L12 PdAu3 (Pm-3m) by PET-OMAD-S (machine-learned potential) => Voigt–Reuss–Hill shear modulus 33.49 GPa, isotropic Young's modulus in the Voigt–Reuss–Hill (VRH) scheme 94.32 GPa, highest Γ-point phonon frequency of the simulation cell 171.7 cm-1, alloy formation energy referenced to the Fm-3m phases of palladium and gold -79.92 meV per atom, Poisson's ratio from the Hill-averaged bulk and shear moduli 0.408, vL (polycrystal) 3.485 km s⁻¹
zinc-blende ZnS by PBEsol on HSE06 bands+SOC => orientation-averaged electron mobility at 300 K 458.5 cm²/Vs, Tr(μh)/3 at T = 300 K 47.53 cm²/Vs; vs experimental value: electron mobility = 180 cm²/(V s) (sphalerite, 298 K), hole mobility = 0.001 m²/(V s), or 10 cm²/(V s) (cubic, 298 K)
fcc calcium (Fm-3m, #225) by r2SCAN => electrical resistivity at 300 K 5.9 μΩ cm; vs experimental value: resistivity = 3.42 μΩ cm (under normal conditions)
SiSn (P-6m2, #187), -0.8% biaxial strain parallel to (0001) by PBEsol => C44 27.84 GPa, energy difference ΔE with respect to the unstrained lattice 1.706 meV per atom, average in-plane stress (σxx + σyy)/2 (tensile > 0) -1.219 GPa, Poisson's ratio from the Hill-averaged bulk and shear moduli 0.257, vL (polycrystal) 5.008 km s⁻¹, polycrystalline transverse sound velocity 2.863 km s⁻¹
B3 zinc oxide, under uniaxial strain of +2.4% in the [110] direction by r2SCAN => theoretical Eg (direct) 1.054 eV; vs experimental value: unstrained ZnO (zinc blende, F-43m): band gap = 3.27 eV
NaMg2 (Cmcm, #63) by PET-OMAD-S (machine-learned potential) => bulk modulus B0 22 GPa
zinc-blende indium phosphide (F-43m, #216), under uniaxial strain of -2.4% in the [110] direction by PET-MAD-S 1.6 (machine-learned potential) => energy difference ΔE with respect to the unstrained lattice 4.240 meV per atom, axial stress under uniaxial loading (tensile positive) -2.126 GPa
TiRuCN (P3m1, #156) by r2SCAN => formation enthalpy -0.30 eV atom⁻¹